Calculated properties

| Compound | Space group | Case | Method | Electronic density of states near the Fermi level (within about 0.4 eV) [states/eV per atom] | Near-EF spin polarization [%] | Largest local spin magnetic moment μ_spin [μ_B] |
|---|---|---|---|---|---|---|
| Fe5B2Si | I4/mcm | uniaxial strain ε = +1.5% along [001] | AM05 | 0.886 | -42.16 | 2.068 |